compound; symmetry; case; method; remark; result
Al₂O₃(1-102) (α phase, clean surface); -; etch step PF3(g) → F (on 1 Al) + PF2 (on 2 Al and 1 O) (PF3 breaking its P-F bond), in-plane cell area of 1.22 nm²; r2SCAN+rVV10; "the saddle covers only a later part of the step; charges from the smooth valence density"; q_Bader(TS) summed over the atoms from the gas -0.16 e
SiCl₄* dissociation into SiCl₃* and Cl* on Si-terminated Mo₃Si(110) with 11.8 preadsorbed N atoms per nm²; -; A = 1.35 nm²; r2SCAN+rVV10//rev-vdW-DF2; "the same calculation in rev-vdW-DF2 missed its lab check on clean surfaces' barriers; the layer has a lower arrangement that the search missed; the surface itself rearranges; counts from the reactant's rearranged layer; may include a further rebuilding of the surface; the clean surface's value is doubtful"; E_TS(covered) − E_TS(clean), both relative to the gas phase -0.05 eV
OH-terminated α-cristobalite SiO₂(101) with 4.9 single Si-OH groups per nm²; -; loss peak (mostly the O-H stretch of hydrogen-bonded OH bonded to Si) in the infrared difference spectrum (after less before, reacting groups only, field normal to the surface, 20 cm-1 line width) of the step Hf-O-H* + Ti(OMe)4 → Hf-O-Ti(OMe)3* + MeOH (earlier: HfCl4 binds at O-H and loses Cl as HCl, then H2O replaces the grafted group's Cl with OH, releasing HCl (three times)), simulation cell of 1.6 nm²; r2SCAN+rVV10; "such values missed their lab check in r2SCAN+rVV10; the product may have lower forms"; band position (harmonic approximation) 3357 cm-1
amorphous In-Ga-Zn-O (In:Ga:Zn = 3:2:1); -; O atom (bonded to 2 Ga and 1 Zn at 1.83 to 2.06 Å), pristine structure from quench run 7; LAK on r2SCAN geometries; "such values missed their lab check; a learned potential made the glass; the sign means little, as η is near 1"; ¹⁷O quadrupolar coupling constant C_Q -3.11 MHz
amorphous In-Ga-Zn-O (In:Ga:Zn = 1:4:1); -; O atom (neighbours Ga at 1.84 Å (which has 4 O), Zn at 2.04 Å (5 O), Ga at 2.18 Å (5 O), In at 2.27 Å (6 O)), pristine structure from quench run 5; r²SCAN; "not checked against measurements; a learned potential made the glass"; initial-state O 1s core-level shift (CLS) from the mean O binding energy in the defect-free film -0.43 eV
β-Si3N4(0001) with 6.0 NH2 and 6.0 NH per nm²; -; band of the Si-N stretch of NH2 bonded to Si (2 modes per cell) at the reacting site after the step N-H* + Si(nPr)Cl3 → N-Si(nPr)Cl2* + HCl, 1.5 nm² cell; r2SCAN+rVV10; the product may have lower forms; "d_avg of the bonds involved in the stretching mode 1.721 Å; Cartesian harmonic force constant k coupling the two atoms along their bond 20.9 eV/Å²"
precursor complex in the gas-phase ligand metathesis of YCl₃ with Zn(C₂H₅)₂ giving Y(C₂H₅)Cl₂ and Zn(C₂H₅)Cl; -; singlet state; ωB97X-D3(BJ); -; "scissile Y–Cl bond distance 2.49 Å; Mayer bond order for the yttrium–chlorine bond that undergoes cleavage in the reaction 0.84; scissile Zn–C bond distance 2.11 Å; Mayer bond order for the zinc–carbon bond that undergoes cleavage in the reaction 0.65; Y-C internuclear distance for the bond formed in going from reactants to products 2.42 Å; Y-C Mayer bond order (bond formed by the reaction) 0.42"
amorphous ZrO2; -; reaction Zr-O + H2S → Zr-SH + H-O of one molecule with one Zr-O bond, lowest found in a search over such bonds; PBE0-D3(BJ) on r2SCAN+rVV10 geometries; "the same calculation in r2SCAN+rVV10 missed its lab check on reaction energies; a learned potential made the glass; the search is unsure in glasses with a metal"; reaction energy ΔE referenced to the isolated molecule and the bare glass, negative if favorable 0.03 eV
first transition state in the aqueous cleavage of the Si-F bond of Si(OH)3-F by water; -; "1 further explicit water, in pure water, associative path; at this point: Si-O forms"; B3LYP-D4/C-PCM; -; "distance between the central Si and the leaving F 1.648 Å; abs(ν_imag) 125 cm-1; interatomic distance r(Si-O) for the developing bond 2.227 Å; ∠(forming bond, bond to LG) 178 deg"
o-hafnium(IV) oxide; #29; (v_{Hf}–Hᵢ) defect complex, C1-symmetric defect with net charge -1; HSE06 at r2SCAN's lattice; -; "d(H–O) at the defect 0.973 Å; d(H···O) from the defect H to the closest acceptor it faces 2.067 Å; length of the defect's O-O bond 1.455 Å"
amorphous In-Ga-Zn-O (In:Ga:Zn = 1:3:6); -; "O atom (bonded to 1 Ga and 3 Zn; 3.50 Å from the defect) at interstitial H (charge +1; as a hydroxyl; nearest metals Zn at 2.5 Å, Zn at 2.5 Å, Zn at 2.6 Å, Ga at 3.1 Å and In at 3.6 Å)"; HSE06 on r2SCAN geometries; "such values missed their lab check; a learned potential made the glass; includes a lasting rearrangement of the glass"; ¹⁷O quadrupolar coupling constant C_Q 2.36 MHz
the reaction Rh(C2H4)2(acac)* → Rh(CH3C(O)CHC(CH2)O)(C2H4)2* + H* on Rh(111) precovered with 15.9 Si per nm²; -; 1.57 nm² cell, acac: acetylacetonate; RPBE//rev-vdW-DF2; "it binds differently on the clean surface; the clean surface's cell may differ in width"; E_TS(covered) − E_TS(clean), both relative to the gas phase 1.52 eV
(2×1)-reconstructed Si(100) surface with each dimer capped by one NH₂ and one H and all NH₂ on the same side of the row; -; band of the Si-N stretch of NH2 bonded to Si (4 modes per cell) at the reacting site before the step N-H* + MoO2Cl2 → N-MoO2Cl* + HCl, simulation cell of 1.2 nm²; rev-vdW-DF2; -; intensity-weighted ⟨ν̃_harm⟩ 788 cm-1
B4 zinc oxide; -; potassium-on-zinc substitution, charge 0, spin 1/2, about Cs symmetry, nucleus: Zn with 4 O at 1.93 to 2.04 Å, 2.04 Å from the atom with the most spin, mean of 2 alike; r2SCAN on HSE06 geometries; -; "⁶⁷Zn electric quadrupole coupling e²qQ/h 19.0 MHz; spin density integrated over the atom's Voronoi cell 0.006 electrons"
bare GaN(10-10); -; Si atom (bonded to 3 Cl and Si) of intact adsorbed Si2Cl6, coverage 1.01 per nm²; r2SCAN+rVV10; "partly dissociated, with a bond stretched by over 18%; at best metastable, as a reacted form is lower"; "Si-Cl bond length (min) 2.03 Å; longest Si-Cl bond distance 2.13 Å; bond distance R(Si–Si) 2.39 Å; Δz above the uppermost heavy atom of the adsorbate-free surface 2.8 Å"
amorphous form of In₂O₃; -; "O atom (neighbours In at 2.12 Å (which has 5 O), In at 2.13 Å (5 O), In at 2.16 Å (4 O); 2.64 Å from the defect) at interstitial H (charge -1; as H on metal; nearest metals In at 1.9 Å, In at 2.0 Å, In at 2.8 Å, In at 3.0 Å and In at 3.3 Å)"; r2SCAN ΔSCF; "not checked against measurements; a learned potential made the glass; usually not the lowest form at this charge; without the cell's charged background, about 0.2 eV higher per unit of positive charge"; oxygen 1s core-level binding energy minus its mean value in the film without defects -0.60 eV
aqueous cleavage of the Si-O bond of Si(CH3)3-OSi(OH)3 (a cluster model of a silylated oxide or low-k film) by two HF; -; explicit solvation by 3 extra waters, 1 molar etchant in preassociated form, direct channel, not via an adduct; r2SCAN-D4/SMD//B3LYP-D4; this method missed its lab check; Gibbs free energy of the reactant complex relative to the separated reactants at 25 °C 12.9 kJ mol⁻¹
wurtzite AlN; P63mc; Be on Al's site next to a vacancy of Al, charge -1, spin 3/2, about Cs symmetry, nucleus: Al with 4 N at 1.87 to 1.91 Å, 3.67 Å from the atom with the most spin, mean of 2 alike; PBEsol on HSE06 geometries; "a state with opposed spins is lower; the ground state is unsure; the isotropic part lacks core polarization"; "isotropic hyperfine parameter a for ²⁷Al -7.49 MHz; b(²⁷Al) = (A_∥ − A_iso)/2 0.32 MHz"
Hf₀.₅Zr₀.₅O₂ in the polar orthorhombic Pca2_1 phase; -; (101) film, 0% biaxial strain, Hf₁₆Zr₁₆O₆₄ SQS cell, homogeneous polarization switching with polar and spacer layers interchanged; GGA-PBEsol; not checked against measurements; spontaneous polarization P_s (half the switched charge along c) 54.5 μC cm⁻²
Fe_3 cluster adsorbed on Ti(0001); -; best structure from the search, no reaction with the substrate; GGA-PBEsol; "the same calculation in r2SCAN+rVV10 missed its lab check; includes a change of the slab's own moment; rests on an intact structure that is metastable against reacting with the surface; the program warned about an electronic state; the slab's magnetism may be an artefact; its magnetic state differs between methods"; "E_b = [n E_adatom/slab − E_cluster/slab − (n − 1) E_slab]/n 0.00 eV; adatom detachment energy (one atom, final state an isolated adatom) 0.09 eV"
In on As's site near the interface of HfO2 on In-terminated InAs(001); -; 8.2 Å into the InAs from interface 1, the upper cation-terminated (001) face of InAs against HfO2, at a site bonded to 4 In, Fermi level at the VBM of InAs, against tetragonal In and grey As; HISS; "one site in one model; a hybrid's energy for a metal is a doubtful reference; not checked against measurements"; "E_f (q = +1) 2.42 eV; E_f (q = 0) 2.74 eV; E_f (q = -1) 3.40 eV; E_f (q = -2) 4.42 eV"
amorphous InGaZnO₄ network; -; reaction In-O + HBr → In-Br + H-O of one molecule with one In-O bond, typical In–O bond of 2.2 Å, with 5 O around the attacked In and 2 Zn plus 2 In on the leaving O, at angles of 103°, 104° and 105° to the bond, after reaction; r2SCAN+rVV10; "a learned potential made the glass; other bonds change too; the molecule falls apart with no barrier"; "net charge on the attacked In by Bader partitioning 1.88 e; leaving O Bader charge -1.26 e; net atomic charge of the molecule's Br from Bader analysis -0.56 e; atoms-in-molecules (AIM) net charge of the transferred hydrogen 0.62 e"
SiO2 on 4H-SiC(11-20); -; "Si atom (bonded to 3 C at 1.90 to 1.96 Å and 1 Si at 2.52 Å; 2.2 Å from the defect's centre; 0.6 Å into the 4H-SiC from the interface) at an O vacancy with added H (charge -1; 0.8 Å into the amorphous SiO2 from the interface) in a stack"; r2SCAN ΔSCF on HSE06 geometries; "atoms' shifts narrowly missed their lab check; one small model of the interface; its carriers may lie in a trap of the stack's own; the passivant doesn't stay bonded at the defect; the frozen core made Si's shifts 12% too large in test molecules"; Si 2p chemical shift relative to the same atom in the absence of the defect -1.17 eV
monoclinic gallium sesquioxide; -; Bi_{Ga}, Ga site type: 6 × O at mean 2.00 Å, spin polarization 1 μB at q = +1 and 0 μB at q = 0; DD-r2SCAN; -; "(0/+1) CTL above the VBM 2.76 eV; (0/+1) CTL below the CBM 2.78 eV"